Compound  Symmetry  Case  Theory  Remark  Formation energy relative to that of interstitial N next to a vacancy of Al [eV]
AuAl2  Fm-3m  N at a vacancy of Au near Au on Al's site  r²SCAN  not checked against measurements  -0.71
PtAl  P213  rearranged defect that replaces one Al with N  GGA-PBEsol  not checked against measurements  -0.34